According to rev-vdW-DF2, AuC6F5 (Cmcm, No. 63) has an electron effective mass m* of 0.94 m_0.
According to HSE06+BSE, CBrAs (R3m, No. 160) (-0.5% biaxial strain in the (0001) plane) has a binding energy of the lowest Q = 0 exciton of 2.636 eV and a spectral position of the lowest-energy bright exciton of 3.305 eV.
According to vdW-DF2, PtPdCuGa (P4mm) has an enthalpy of formation of -0.30 eV/atom.
According to r2SCAN, SrFeSn3 (I4mm, No. 107) has an average volume per atom of 25.8 Å³/atom.